Computed values

binary-encounter-Bethe (BEB) theory on G0W0 levels//ωB97X-D3(BJ) gives gaseous MgCl(OtBu) (name: (tert-butoxo)chloromagnesium) (remark: this method missed its lab check) a peak electron-impact total ionization cross section (TICS) of 19.6 Å².
binary-encounter-Bethe (BEB) theory on Hartree-Fock orbitals with an ωB97M-V threshold predicts that gaseous GaCl2(NMe3) (name: dichloro(trimethylamine)gallium) (remark: this method missed its lab check) has a peak electron-impact total ionization cross section (TICS) of 19.0 Å².
binary-encounter-Bethe (BEB) theory on Hartree-Fock orbitals with an ωB97M-V threshold gives gaseous As(OEt)2 (name: diethoxoarsenic) (remark: this method missed its lab check) a peak electron-impact total ionization cross section (TICS) of 16.8 Å².
binary-encounter-Bethe (BEB) theory on G0W0 levels//ωB97X-D3(BJ) gives gaseous Mo(O)Et (name: ethyloxomolybdenum) (remark: not checked against measurements) a peak electron-impact total ionization cross section (TICS) of 13.5 Å² and an E(σ_max) for electron-impact ionization of 74 eV.
binary-encounter-Bethe (BEB) theory on Hartree-Fock orbitals with an ωB97M-V threshold predicts that gaseous SOCl (name: chlorooxosulfur) (remark: this method missed its lab check) has a peak electron-impact total ionization cross section (TICS) of 7.07 Å².
binary-encounter-Bethe (BEB) theory on G0W0 levels//ωB97X-D3(BJ) gives gaseous ZrCl3(NiPr2) (name: trichloro(diisopropylamido)zirconium) (remark: not checked against measurements) a peak electron-impact total ionization cross section (TICS) of 33.9 Å² and an E(σ_max) for electron-impact ionization of 72 eV.
binary-encounter-Bethe (BEB) theory on G0W0 levels//ωB97X-D3(BJ) predicts that gaseous Si(NEtMe)(OMe)2 (name: (ethylmethylamido)dimethoxosilicon) (remark: this method missed its lab check) has a peak electron-impact total ionization cross section (TICS) of 24.2 Å².
binary-encounter-Bethe (BEB) theory on G0W0 levels//ωB97X-D3(BJ) gives gaseous Ni(Me-amd)2 (name: bis(N,N'-dimethylacetamidinato)nickel) (remark: not checked against measurements) a peak electron-impact total ionization cross section (TICS) of 36.9 Å² and an E(σ_max) for electron-impact ionization of 78 eV.
binary-encounter-Bethe (BEB) theory on G0W0 levels//ωB97X-D3(BJ) gives gaseous MgCl(SH) (name: chloro(sulfanyl)magnesium) (remark: this method missed its lab check) a peak electron-impact total ionization cross section (TICS) of 10.6 Å².
binary-encounter-Bethe (BEB) theory on G0W0 levels//ωB97X-D3(BJ) gives gaseous RuH2(CO) (name: carbonyldihydridoruthenium) (remark: not checked against measurements) a peak electron-impact total ionization cross section (TICS) of 11.0 Å² and an E(σ_max) for electron-impact ionization of 75 eV.
binary-encounter-Bethe (BEB) theory on G0W0 levels//ωB97X-D3(BJ) gives gaseous MoO2Cl(NEt2) (name: chloro(diethylamido)dioxomolybdenum) (remark: not checked against measurements) a peak electron-impact total ionization cross section (TICS) of 24.2 Å² and an E(σ_max) for electron-impact ionization of 80 eV.
binary-encounter-Bethe (BEB) theory on G0W0 levels//ωB97X-D3(BJ) predicts that gaseous SnCl(OH)3 (name: chlorotrihydroxotin) (remark: this method missed its lab check) has a peak electron-impact total ionization cross section (TICS) of 12.3 Å².
binary-encounter-Bethe (BEB) theory on G0W0 levels//ωB97X-D3(BJ) predicts that gaseous Rh(allyl)(CO)3 (name: (allyl)tricarbonylrhodium) (remark: not checked against measurements) has a peak electron-impact total ionization cross section (TICS) of 23.4 Å² and an E(σ_max) for electron-impact ionization of 82 eV.
binary-encounter-Bethe (BEB) theory on G0W0 levels//ωB97X-D3(BJ) gives gaseous CrF (name: chromium monofluoride) (remark: not checked against measurements) a peak electron-impact total ionization cross section (TICS) of 5.86 Å² and an E(σ_max) for electron-impact ionization of 96 eV.
binary-encounter-Bethe (BEB) theory on Hartree-Fock orbitals with an ωB97M-V threshold gives gaseous AsF2Cl (name: chlorodifluoroarsine) (remark: this method missed its lab check) a peak electron-impact total ionization cross section (TICS) of 7.51 Å².
binary-encounter-Bethe (BEB) theory on G0W0 levels//ωB97X-D3(BJ) gives gaseous SnH2(thf) (name: dihydrido(tetrahydrofuran)tin) (remark: this method missed its lab check) a peak electron-impact total ionization cross section (TICS) of 18.1 Å².
binary-encounter-Bethe (BEB) theory on Hartree-Fock orbitals with an ωB97M-V threshold gives gaseous Cr(CO)5(NH3) (name: amminepentacarbonylchromium) (remark: not checked against measurements; its ionization threshold is unsure) a peak electron-impact total ionization cross section (TICS) of 19.8 Å² and an E(σ_max) for electron-impact ionization of 96 eV.
binary-encounter-Bethe (BEB) theory on G0W0 levels//ωB97X-D3(BJ) predicts that gaseous GaBr3(CO) (name: tribromo(carbonyl)gallium) (remark: this method missed its lab check) has a peak electron-impact total ionization cross section (TICS) of 17.8 Å².
binary-encounter-Bethe (BEB) theory on G0W0 levels//ωB97X-D3(BJ) predicts that gaseous Ru(EtCp) (name: (ethylcyclopentadienyl)ruthenium) (remark: not checked against measurements) has a peak electron-impact total ionization cross section (TICS) of 27.9 Å² and an E(σ_max) for electron-impact ionization of 68 eV.
binary-encounter-Bethe (BEB) theory on Hartree-Fock orbitals with an ωB97M-V threshold predicts that gaseous SiF3(OEt) (name: ethoxytrifluorosilane) (remark: this method missed its lab check) has a peak electron-impact total ionization cross section (TICS) of 10.8 Å².
binary-encounter-Bethe (BEB) theory on Hartree-Fock orbitals with an ωB97M-V threshold predicts that gaseous SiHMeCl2 (name: dichloro(methyl)silane) (remark: this method missed its lab check) has a peak electron-impact total ionization cross section (TICS) of 12.0 Å².
binary-encounter-Bethe (BEB) theory on G0W0 levels//ωB97X-D3(BJ) gives gaseous SbH(iPr)2 (name: hydridodiisopropylantimony) (remark: this method missed its lab check) a peak electron-impact total ionization cross section (TICS) of 23.6 Å².
binary-encounter-Bethe (BEB) theory on Hartree-Fock orbitals with an ωB97M-V threshold predicts that gaseous Si(nPr) (name: propylsilicon) (remark: this method missed its lab check) has a peak electron-impact total ionization cross section (TICS) of 12.3 Å².
binary-encounter-Bethe (BEB) theory on G0W0 levels//ωB97X-D3(BJ) gives gaseous ZrI4 (name: zirconium tetraiodide) (remark: not checked against measurements) a peak electron-impact total ionization cross section (TICS) of 26.6 Å² and an E(σ_max) for electron-impact ionization of 54 eV.